First-principles data

Q: What does HSE06 on r2SCAN geometries give for a Ga atom (bonded to 4 O at 1.85 to 1.89 Å) in a-GaZnO (Ga:Zn = 1:1) (quenched sample no. 8, free of defects) (remark: such values missed their lab check; a learned potential made the glass)?
A: The quadrupole interaction constant C_Q of the ⁷¹Ga nucleus is 8.9 MHz.

Task: estimate the r2SCAN+rVV10 result for the etch step *ZnF + HF(g) → *ZnF-F + H (on 1 O), where F is shared with Zn (HF splitting its H-F bond; once the site has reacted with 1 HF) on ZnO(10-10) (wurtzite, P6_3mc, clean surface) (computational cell spanning 1.34 nm² in the surface plane).
Answer: slab HOMO energy vs. vacuum before the reaction step -6.16 eV, vacuum-aligned LUMO level of the starting slab -4.92 eV and Δμ⊥ per cell (initial surface → TS, outward positive) -0.24 e Å

Task: estimate the LAK ΔSCF on r2SCAN geometries result for a-InGaZnO (In:Ga:Zn = 10:1:1) (free of defects) (remark: such values missed their lab check; a learned potential made the glass).
Answer: maximum over 7 quenched samples of the change in the average O 1s minus In 3d binding-energy separation relative to crystalline In2O3 -0.02 eV, 1σ spread of the change in the mean binding energy difference (O 1s − In 3d) across 7 quenched samples 0.05 eV, sample-averaged shift (7 quenched samples) in the mean O 1s minus Zn 2p binding-energy difference, referenced to crystalline ZnO -0.51 eV, Δ(mean ΔBE O 1s − Zn 2p) vs crystalline ZnO, lowest among 7 quenched samples -0.64 eV, maximum over 7 quenched samples of the change in the average O 1s minus Zn 2p binding-energy separation relative to crystalline ZnO -0.31 eV and 1σ spread of the change in the mean binding energy difference (O 1s − Zn 2p) across 7 quenched samples 0.12 eV

Q: What does r2SCAN on HSE06 geometries give for Rh at an interstitial site in β-silicon nitride [P63/m, No. 176] (charge 0, spin 1/2, about C1 symmetry, nucleus: Si with 4 N at 1.73 to 1.75 Å, 2.72 Å from the atom with the most spin)?
A: The site spin magnetisation (Voronoi-cell integration) is -0.003 electrons.

Q: What does ωB97M-V//ωB97X-D3(BJ) give for the gas-phase oxidative addition Rh(EtCp)(CO) + CH3CH2I → Rh(C2H5)(EtCp)I(CO)?
A: The Eckart tunneling correction factor for the highest transition state at 100 °C is 1, the Eckart tunneling correction factor for the highest transition state at 200 °C is 1, the Eckart tunneling correction factor for the highest transition state at 300 °C is 1 and the Eckart tunneling correction factor for the highest transition state at 400 °C is 1.

Q: What does r2SCAN+rVV10 give for the reaction O-H* + ZnEt2 → O-ZnEt* + C2H6 (first ligand exchange) on GaN(0001) with every top Ga atom capped, three in four by OH and one in four by H2O (cell cross-section 1.05 nm² parallel to the surface) (remark: other bonds change too; the polar slab has an unscreened field; the saddle covers only a later part of the step)?
A: The Bader charge of the reacting O atom at the transition state is -1.26 e, the Bader charge of the reacting H atom at the transition state is -0.02 e, the Bader charge of the reacting Zn atom at the transition state is 1.08 e and the Bader charge of the reacting C atom at the transition state is 0.05 e.

Task: estimate the RPBE at r2SCAN's lattice result for a pair made of N at an interstitial site and Ti substituting for Si in 4H-silicon carbide [P63mc, No. 186] (4H polytype, charge 0, Cs symmetry, local vibrational mode: the highest of 2, mainly a stretch of C-N).
Answer: mode frequency (harmonic) 1385 cm⁻¹

Q: What does r2SCAN+rVV10 give for a shorted parallel-plate capacitor made of (0001)-oriented WZ Al0.67Sc0.33N and (111)-oriented, tantalum-terminated TaN electrodes (8 cation planes thick, ordered alloy with zigzag chains of the rarer cation, rock-salt TaN strained to fit the film, abrupt single-domain model, polarized from bottom to top, with one N vacancy in the outermost layer at the top interface, one per 55 Å², neutral cell, planes counted from the interface that the polarization points away from) (remark: not checked against measurements; the electrode is strained by up to 5.4%; an electrode reconstructed)?
A: The layer-resolved density of states at EF for cation layer 1 is 0.044 per eV per cation, the layer-resolved density of states at EF for cation layer 2 is 0.0045 per eV per cation, the layer-resolved density of states at EF for cation layer 3 is 0.00061 per eV per cation, the layer-resolved density of states at EF for cation layer 4 is 0.00013 per eV per cation, the layer-resolved density of states at EF for cation layer 5 is 0.00042 per eV per cation and the layer-resolved density of states at EF for cation layer 6 is 0.0036 per eV per cation.

Q: What does RPBE give for tantalum carbide (TaC) [Fm-3m, No. 225] (sheared along [11-2] on (111), cell otherwise free to relax) (remark: past the first instability in r2SCAN)?
A: The shear force per unit deformed area at 35% shear strain is 49.1 GPa, the shear force per unit deformed area at 38.5% shear strain is 51.2 GPa, the shear force per unit deformed area at 42% shear strain is 52.7 GPa, the shear force per unit deformed area at 45.5% shear strain is 53.2 GPa, the shear force per unit deformed area at 49% shear strain is 53.0 GPa and the shear force per unit deformed area at 52.5% shear strain is 51.7 GPa.

Task: estimate the optB88-vdW on rev-vdW-DF2 geometries result for an ordered monolayer of the phosphonic acid C12H27O3P (R-PO(OH)2 → RPO3* + H2, R = dodecyl) on bare Rh(111) surface (molecular coverage 4.6 nm⁻², 2 per periodic cell) (remark: not checked against measurements).
Answer: reaction energy per molecule relative to the uncoated surface and gas-phase molecules (negative = favorable) -2.22 eV

Task: estimate the HSE06 on r2SCAN geometries result for an O atom (bonded to 1 In and 2 Zn; to 1 In and 3 Zn without the defect; 3.26 Å from the defect) at interstitial H (charge -1; as a hydroxyl; nearest metals Zn at 2.3 Å, Zn at 2.4 Å, Zn at 2.5 Å, Zn at 2.5 Å and Zn at 2.5 Å) in a-InZnO (In:Zn = 1:3) (remark: such values missed their lab check; a learned potential made the glass; it may ionize in a larger cell; metals trap two of the electrons, and in HSE06 such forms are almost never as stable as charge +1).
Answer: ¹⁷O NMR quadrupolar coupling parameter C_Q 4.66 MHz

Task: estimate the optB86b-vdW result for an antiparallel bilayer of GaSe-type AlS on GaS in AbbA BaaB stacking (stacking listed bottom to top, anions in uppercase, layers strained to a common in-plane lattice constant) (remark: not checked against measurements).
Answer: calculated band-gap energy 1.86 eV

Task: estimate the G0W0@r2SCAN + r2SCAN+rVV10 relaxation energies result for Re on Ga's site in GaAlSb2 [P-4m2] (an ordered alloy) (remark: spin-orbit coupling matters here, and is left out; less sure for a partly filled d or f shell; not converged with the cell's size; not checked against measurements).
Answer: ε(+1/0) − Ev 0.25 eV

Task: estimate the r2SCAN meta-GGA result for F at a vacancy trap on the Si sublattice of iridium monosilicide (IrSi) [Pnma, No. 62] (F coordinated by 4 Ir, vacancy formation energy included, F from HF releasing H2, removed Si referenced to elemental Si) (remark: not checked against measurements).
Answer: dissolution energy neglecting zero-point vibrations 4.60 eV and zero-point-corrected energy of solution ΔE_sol 4.52 eV

Q: What does r2SCAN+rVV10//rev-vdW-DF2 give for the Ru(acac)2(CO)2* → Ru(CH3C(O)CHC(CH2)O)(acac)(CO)2* + H* step on ruthenium (10-15) bearing 5.9 adsorbed Al atoms per nm² (1.69 nm² cell, acac: acetylacetonate) (remark: the same calculation in rev-vdW-DF2 missed its lab check on clean surfaces' barriers; the clean surface was searched harder than the layer; the clean surface's value is doubtful; it binds differently on the clean surface)?
A: The transition-state energy relative to that on the clean surface, both referenced to the gas phase is -0.57 eV.

Q: What does ωB97M-V/SMD//B3LYP-D4 give for the aqueous cleavage of the Si-N bond of Si(NHSiH3)(NH2)2-NHSiH3 (a cluster model of silicon nitride) by water (helped by NH3) (3 further explicit waters, etchant at 1 mol/L, associative path) (remark: this method missed its lab check)?
A: The Gibbs free energy change from the separated reactants to the product complex at 25 °C is -24.5 kJ/mol.